RPBE//rev-vdW-DF2 predicts that NH₂NH on EtCp-precovered Rh(111) (1.9 EtCp/nm²) (slab cell with a surface area of 1.57 nm²) (remark: the same calculation in rev-vdW-DF2 missed its lab check on clean surfaces) has an E_form using NH₃ gas and H₂ gas as references of 1.62 eV. HISS predicts that O interstitial near the interface of SiO₂ and Si₀.₇₅Ge₀.₂₅(001) strained to Si (0.8 Å into the Si0.75Ge0.25 from interface 2, bonded to 2 Si at charge 0, bonded to 2 Si at charge -2, Fermi level at the VBM of Si0.75Ge0.25, against O2 molecules) (remark: one site in one model; its rebonding leaves an atom further out short of a bond; not checked against measurements) has a formation energy for a defect charge of -1 of 0.40 eV and a formation energy for a defect charge of -2 of 1.17 eV. optB88-vdW//rev-vdW-DF2 predicts that CCHCHC on N/Ir(111) at an N precoverage of 3.9 atoms/nm² (slab cell with a surface area of 1.03 nm²) (remark: the same calculation in rev-vdW-DF2 missed its lab check on clean surfaces) has an E_form using CH₄ gas and H₂ gas as references of 4.90 eV and an E_ads − E_ads(clean surface), positive if weaker of 0.91 eV. r2SCAN gives an O vacancy near the interface of HfO2 on Ga-terminated GaAs(001) (0.4 Å into the amorphous HfO2 from interface 2, the lower cation-terminated (001) face of GaAs against HfO2, at a site bonded to 2 Ga + 1 Hf, Fermi level at the VBM of GaAs, against O2 molecules) (remark: one site in one model; not checked against measurements) a formation energy for a defect charge of +1 of 4.62 eV, a formation energy for a defect charge of 0 of 4.18 eV, a formation energy for a defect charge of -1 of 5.63 eV and a formation energy for a defect charge of -2 of 7.00 eV. HSE06 predicts that near-interfacial nitrogen vacancy in the Si₃N₄/GaN(11̄00) system (1.6 Å into the GaN from interface 2, at a site bonded to 4 Ga, Fermi level at the VBM of GaN, against N2 molecules) (remark: one site in one model; not converged with the cell's size; not checked against measurements) has a formation energy for a defect charge of +3 of -0.80 eV. DD-PBE0 gives self-trapped holes (a peroxide at charge +2) in amorphous Ga-Zn oxide (Ga:Zn = 1:5) (spread over atoms within a few Å of an O site at the VBM, d(O–Zn) originally 1.90, 1.98, 1.98, 2.01 Å, EF at the CBM, perfect film as reference) (remark: a learned potential made the glass; not checked against measurements, and a related check on crystals missed; one site in one model) an energy of formation for charge state +2 of 4.39 eV. DD-PBE0 gives Cl_O in amorphous Ga-Zn oxide (Ga:Zn = 5:1) (averaged across sites, EF at the CBM, relative to half the Cl₂ and half the O₂ energies) (remark: a learned potential made the glass; not checked against measurements) an energy of formation for charge state +1 of 3.73 eV and an energy of formation for charge state -1 of 2.70 eV. r²SCAN+rVV10//rev-vdW-DF2 gives Al(C2H5)(MeCp) adsorbed on Al-terminated D023-ZrAl3(110) (remark: the same calculation in rev-vdW-DF2 missed its lab check; some starts fell apart, so it may be short-lived) an E_form (ref. Al(s), CH₄(g), H₂(g)) of 7.33 eV. r²SCAN+rVV10 predicts that substitutional S on the O site near the interface of amorphous HfO₂ on monolayer MoS₂ (1.2 Å into the amorphous HfO2 from interface 1, at a site bonded to 3 Hf, Fermi level at the VBM of monolayer MoS2, against orthorhombic S8 and O2 molecules) (remark: one site in one model; not checked against measurements) has a formation energy for a defect charge of 0 of 2.77 eV. HISS predicts that H_i near the Al₂SiO₅/GaN(0001) interface (GaN(0001̄) N-face/amorphous Al₂SiO₅, interface 2, 2.8 Å into the Al₂SiO₅, bonds to 1 O (q = +1), to 1 Al (q = -1), EF at EV of GaN, chemical potential from H₂ molecules) (remark: one site in one model; not converged with the cell's size; not checked against measurements) has a formation energy for a defect charge of -1 of 4.09 eV. HISS gives missing O atom near the interface of amorphous La₂O₃ with amorphous HfO₂ (interface 1, depth 2.3 Å into a-HfO₂, first shell of 3 Hf, Fermi energy at the a-La₂O₃ VBM, molecular O₂ as reference) (remark: one site in one model; not converged with the cell's size; a lower structure may be missing; not checked against measurements) a formation energy for a defect charge of +2 of -1.81 eV. HSE06 predicts that interstitial H near the interface of orthorhombic Hf0.5Zr0.5O2(100) on amorphous SiO2 (2.3 Å into the orthorhombic Hf0.5Zr0.5O2 from interface 1, bonded to 1 O at charge +1, bonded to 1 Si at charge -1, Fermi level at the VBM of orthorhombic Hf0.5Zr0.5O2, against H2 molecules) (remark: one site in one model; the H stays a proton, with its electrons on the stack's own atoms; not checked against measurements) has a formation energy for a defect charge of 0 of 2.55 eV. optB88-vdW//rev-vdW-DF2 predicts that CH₂CHCH adsorbed on θ-CuAl₂(101) (Al/Cu-terminated) (remark: the same calculation in rev-vdW-DF2 missed its lab check) has an E_form using CH₄ gas and H₂ gas as references of 3.05 eV. rev-vdW-DF2 gives Ni(Me-amd) adsorbed on Al-terminated Ni2Al3(10-11) (Me-amd: N,N'-dimethylacetamidinate) (remark: this method missed its lab check) a formation energy relative to Ni(s), CH₄(g), NH₃(g) and H₂(g) of 2.02 eV. RPBE//rev-vdW-DF2 gives Ti(N(CH3)2)2Cl adsorbed on Al-terminated Al3Ti(110) precovered with 8.6 C per nm² (1.4 nm² cell) (remark: the same calculation in rev-vdW-DF2 missed its lab check on clean surfaces; the surface itself rearranges; the layer rearranges into a higher form than its reference, and a lower one may exist; an adsorbed state may be short-lived; the layer has a lower arrangement that the search missed; may include a further rebuilding of the surface) a formation energy referenced to solid Ti and gas-phase CH₄, NH₃, HCl and H₂ of 0.57 eV and an E_ads − E_ads(clean surface), positive if weaker of -1.29 eV. HSE06 gives Ga on Al's site near the interface of Al2O3 on Al0.25Ga0.75N(0001) (2.2 Å into the amorphous Al2O3 from interface 1, the Ga face, (0001), of Al0.25Ga0.75N against Al2O3, at a site bonded to 5 O, Fermi level at the VBM of Al0.25Ga0.75N, against α-Ga and fcc Al) (remark: one site in one model; a hybrid's energy for a metal is a doubtful reference; not checked against measurements) a formation energy for a defect charge of 0 of 2.79 eV. HISS gives interstitial O near the interface of amorphous Al2O3 on amorphous InGaZn4O7 (4.4 Å into the amorphous Al2O3 from interface 1, bonded to 3 Al at charge +2, bonded to 4 Al at charge -2, Fermi level at the VBM of amorphous InGaZn4O7, against O2 molecules) (remark: one site in one model; the defect moves or rebonds away from this site; its depth differs with its charge; not checked against measurements) a formation energy for a defect charge of +1 of -0.45 eV. r2SCAN gives interstitial C near the SiO₂/4H-SiC interfaces on both polar faces (model 3) (4.8 Å into the amorphous SiO2 from interface 1, the Si face, (0001), of 4H-SiC against SiO2, bonded to 1 O + 1 Si at charge +2, bonded to 1 O + 2 Si at charge -2, Fermi level at the VBM of 4H-SiC, against graphite) (remark: one site in one model; includes a wider rearrangement of the stack; the defect moves or rebonds away from this site; its depth differs with its charge; not checked against measurements) a formation energy for a defect charge of +2 of 4.09 eV. HISS predicts that interstitial In near the interface of amorphous HfO2 on amorphous InGaZn4O7 (1.6 Å into the amorphous InGaZn4O7 from interface 1, bonded to 5 O at charge +3, Fermi level at the VBM of amorphous InGaZn4O7, against tetragonal In) (remark: one site in one model; includes a wider rearrangement of the stack; not converged with the cell's size; a hybrid's energy for a metal is a doubtful reference; not checked against measurements) has a formation energy for a defect charge of +3 of -9.02 eV. HISS gives N on O's site near the interface of amorphous SiO2 on amorphous InGaZnO4 (1.3 Å into the amorphous InGaZnO4 from interface 1, at a site bonded to 1 Ga + 2 In, Fermi level at the VBM of amorphous InGaZnO4, against N2 molecules and O2 molecules) (remark: one site in one model; not checked against measurements) a formation energy for a defect charge of 0 of 4.66 eV and a formation energy for a defect charge of -1 of 7.50 eV. RPBE//rev-vdW-DF2 gives HfNBr₃ on the mixed hafnium/nitrogen-terminated HfN (100) surface (remark: the same calculation in rev-vdW-DF2 missed its lab check) a formation energy relative to Hf(s), HBr(g), NH₃(g) and H₂(g) of -6.80 eV. RPBE//rev-vdW-DF2 predicts that SiHCl₂ adsorbed on the CH₃O-precovered Si-terminated NbSi₂(101̄2) surface (7.8 CH₃O/nm²) (slab cell with a surface area of 1.53 nm²) (remark: the same calculation in rev-vdW-DF2 missed its lab check on clean surfaces; the surface itself rearranges) has a formation energy referenced to gas-phase HCl, SiH₄ and H₂ of 0.79 eV and an E_ads − E_ads(clean surface), positive if weaker of 2.35 eV. HSE06 predicts that zinc substituting for hafnium near the interface of amorphous HfO₂ on amorphous InGa₃Zn₂O₈ (0.1 Å into the amorphous InGa3Zn2O8 from interface 1, at a site bonded to 6 O, Fermi level at the VBM of amorphous InGa3Zn2O8, against hcp Zn and hcp Hf) (remark: one site in one model; includes a wider rearrangement of the stack; not converged with the cell's size; a hybrid's energy for a metal is a doubtful reference; not checked against measurements) has a formation energy for a defect charge of +2 of 6.54 eV, a formation energy for a defect charge of +1 of 6.83 eV, a formation energy for a defect charge of 0 of 8.60 eV and a formation energy for a defect charge of -1 of 10.38 eV. r²SCAN+rVV10//rev-vdW-DF2 gives Al(CH₃)₂ on the mixed aluminum/ruthenium-terminated RuAl (110) surface (remark: the same calculation in rev-vdW-DF2 missed its lab check; some starts fell apart, so it may be short-lived; the slab's lower magnetic state isn't used) an E_form (ref. Al(s), CH₄(g), H₂(g)) of -0.57 eV. optB88-vdW//rev-vdW-DF2 gives AlH(CH₃) on the Al/Co-terminated (110) surface of CoAl at an initial CH₃ coverage of 6.6 nm⁻² (slab cell with a surface area of 0.91 nm²) (remark: the same calculation in rev-vdW-DF2 missed its lab check on clean surfaces; the layer rearranges into a higher form than its reference, and a lower one may exist) an E_form (ref. Al(s), CH₄(g)) of -0.84 eV and an E_ads − E_ads(clean surface), positive if weaker of 0.74 eV. r2SCAN predicts that H_i near the SiO₂/GaN(11̄00) interface (1.3 Å into the GaN from interface 2, bonded to 1 N at charge +1, bonded to 3 Ga at charge -1, Fermi level at the VBM of GaN, against H2 molecules) (remark: one site in one model; its depth differs with its charge; not checked against measurements) has a formation energy for a defect charge of -1 of 4.33 eV. r2SCAN gives hydrogen interstitial defect in a-In-La-O, In/La = 5/1 (averaged over sites, EF = CBM, ½H₂ reference) (remark: a learned potential made the glass; not checked against measurements; some of its traps are shallow in r2SCAN, and may ionise in a larger cell) an energy of formation for charge state -1 of 0.72 eV. optB88-vdW//rev-vdW-DF2 predicts that cyclo[CH2CH2CHCHCH2CHCHCH] adsorbed on Pt(111) (remark: the same calculation in rev-vdW-DF2 missed its lab check) has an E_form using CH₄ gas and H₂ gas as references of 6.16 eV. HISS gives fluorine incorporated in place of oxygen in a low-density amorphous InGaZnO₄ network (mass density 5.24 g/cm³) (O site, pre-defect bonds 1.86/1.90 Å to Ga and 2.03/2.27 Å to Zn, EF = EC, vs. ½F₂ and ½O₂) (remark: a learned potential made the glass; not checked against measurements; one site in one model; includes a lasting rearrangement of the glass) an energy of formation for charge state +1 of 0.10 eV. RPBE//rev-vdW-DF2 predicts that SiFI₂ on the Si-terminated (110) surface of Mo₅Si₃ (remark: the same calculation in rev-vdW-DF2 missed its lab check) has a formation energy w.r.t. HF(g) + SiH₄(g) + HI(g) + H₂(g) of -2.32 eV. HISS predicts that a Si vacancy near the Si₃N₄/Si(001) interface (distance to interface 1: 9.3 Å, within Si, site coordination: 4 Si, Fermi level: Si VBM, reference phase: Si) (remark: one site in one model; the defect moves or rebonds away from this site; not checked against measurements) has a formation energy for a defect charge of -1 of 5.49 eV. RPBE//rev-vdW-DF2 gives CH₂CHCH on Al/Rh-terminated RhAl(110) with 11.9 preadsorbed Al atoms/nm² (slab cell with a surface area of 1.01 nm²) (remark: the same calculation in rev-vdW-DF2 missed its lab check on clean surfaces) an E_form using CH₄ gas and H₂ gas as references of 3.65 eV and an E_ads − E_ads(clean surface), positive if weaker of -0.65 eV.